Calculated properties

Within DFT (PBE), a (010) slab of orthorhombic GaNbO₄ (gallium orthoniobate) (space group Cmmm) (film thickness 10.0 Å) (remark: doubtful: it includes the strain energy of another functional's geometry) is found to have a surface energy of 0.2 J/m².
Within PET-MAD-S 1.6 (machine-learned potential), the (010) surface of FeNiB2 (space group P21/m) (7.5 Å film) is found to have a surface energy of 3.0 J/m².
The (001) surface of ZrOS (space group P213) (11.4 Å film) was studied in DFT (PBEsol), where its surface energy equals 1.5 J/m².
The (010) surface of Pb6S5Se (space group C2/m) (12.6 Å film) was studied in DFT (PBE) (remark: doubtful: it includes the strain energy of another functional's geometry), where its surface energy equals 0.4 J/m².
a (100)-oriented orthorhombic Ni₂InSb surface (space group Pmn2₁) (film thickness 7.7 Å) was studied in SevenNet-0 (machine-learned potential), where its surface energy equals 0.8 J/m².
Within DFT (PBE), a (110) slab of GaSb (gallium(III) antimonide) (film thickness 6.6 Å) is found to have a surface energy of 0.5 J/m².
a (110)-oriented NaCl-type calcium monotelluride surface (film thickness 6.7 Å) was studied in DFT (PBEsol), where its surface energy equals 0.7 J/m².
a (11-20)-oriented rhombohedral Al₂NP surface (space group R3m) (film thickness 8.6 Å) was studied in PBE+D3 (remark: doubtful: it includes the strain energy of another functional's geometry), where its surface energy equals 0.7 J/m².
Within optB88-vdW, a (100)-oriented monoclinic Ti₅NbN₆ surface (space group C2/m) (film thickness 4.5 Å) (remark: doubtful: it includes the strain energy of another functional's geometry) is found to have a surface energy of 3.1 J/m².
a (110)-oriented cubic V₂HfSi surface (space group Fm-3m) (film thickness 8.6 Å) was studied in DFT (PBE) (remark: doubtful: it includes the strain energy of another functional's geometry), where its surface energy equals 1.6 J/m².
a (010)-oriented wolframite indium orthotantalate surface (film thickness 17.4 Å) was studied in PW91, where its surface energy equals 0.8 J/m².
Within DFT (PBEsol), the (100) surface of Sr4BiSb (space group I4mm) (7.5 Å film) is found to have a surface energy of 0.5 J/m².
a (11-20)-oriented trigonal Ni₂GaAl₂ surface (space group P3m1) (film thickness 6.0 Å) was studied in SevenNet-0 (machine-learned potential), where its surface energy equals 1.1 J/m².
Within MACE-MPA-0 (machine-learned potential), a (010)-oriented monoclinic Ti₂Ni₂GeSi surface (space group P2₁/m) (film thickness 3.7 Å) is found to have a surface energy of 2.0 J/m².
Within DFT-LDA, a (11-20)-oriented rhombohedral Li₄AuCuSb₂ surface (space group R3m) (film thickness 11.3 Å) (remark: doubtful: it includes the strain energy of another functional's geometry) is found to have a surface energy of 0.8 J/m².
Within MACE-MPA-0 (machine-learned potential), the (110) surface of zinc-blende CdS (space group F-43m) (10.4 Å film) is found to have a surface energy of 0.3 J/m².
Within SevenNet-l3i5 (machine-learned potential), the (101) surface of BaFe2P2 (space group I4/mmm) (7.2 Å film) is found to have a surface energy of 1.0 J/m².
Within PET-MAD-S 1.6 (machine-learned potential), a (110)-oriented monoclinic Nb₂WMo₂ surface (space group C2/m) (film thickness 8.5 Å) is found to have a surface energy of 3.0 J/m².
a (001)-oriented monoclinic hafnium(IV) oxide surface (film thickness 5.3 Å) was studied in MACE-MPA-0 (machine-learned potential), where its surface energy equals 1.0 J/m².
a (100)-oriented orthorhombic copper germanium selenide surface (film thickness 4.0 Å) was studied in DFT (PBEsol), where its surface energy equals 0.4 J/m².
a (11-20)-oriented rhombohedral Si₃C surface (space group R3m) (film thickness 6.6 Å) was studied in r2SCAN meta-GGA, where its surface energy equals 1.1 J/m².
a (100)-oriented orthorhombic MnFeGaBi surface (space group Pmn2₁) (film thickness 4.1 Å) was studied in DFT (PBE) (remark: doubtful: it includes the strain energy of another functional's geometry), where its surface energy equals 0.8 J/m².
The (100) surface of Ti2GeSi3 (space group C2) (4.2 Å film) was studied in DFT (PBE), where its surface energy equals 1.5 J/m².
A (110) slab of damiaoite (PtIn₂) (film thickness 4.5 Å) was studied in DFT (PBEsol), where its surface energy equals 1.0 J/m².
The (10-10) surface of delta′-NbN (space group P63/mmc) (7.8 Å film) was studied in DFT (PBE), where its surface energy equals 2.1 J/m².
Experimentally, HfC (phase not stated) has a mean surface energy of 2.13 J/m² (1723 K, multiphase equilibrium). Within DFT (PBE), a (001)-oriented rock-salt hafnium(IV) carbide surface (film thickness 4.7 Å) is found to have a surface energy of 1.8 J/m².
Within SevenNet-0 (machine-learned potential), a (110) slab of tetragonal ZrS (zirconium monosulfide) (space group P4/nmm) (film thickness 7.7 Å) is found to have a surface energy of 0.4 J/m².
The (100) surface of epsilon-Ag3Sn (space group Pmmn) (12.2 Å film) was studied in PBE+D3(BJ) (remark: doubtful: it includes the strain energy of another functional's geometry), where its surface energy equals 1.1 J/m².
a (11-20)-oriented trigonal AlBN₂ surface (space group P3m1) (film thickness 7.1 Å) was studied in SevenNet-0 (machine-learned potential), where its surface energy equals 1.0 J/m².
Within PET-MAD-S 1.6 (machine-learned potential), a (100)-oriented orthorhombic Ca₂MgPdZn surface (space group Imm2) (film thickness 8.7 Å) is found to have a surface energy of 0.8 J/m².
The (100) surface of Ga4AlAs5 (space group I-4) (13.5 Å film) was studied in PBE+D4 (remark: doubtful: it includes the strain energy of another functional's geometry), where its surface energy equals 1.1 J/m².
Within PW91, a (111)-oriented fluorite-type strontium dichloride surface (film thickness 4.0 Å) (remark: doubtful: it includes the strain energy of another functional's geometry) is found to have a surface energy of 0.1 J/m².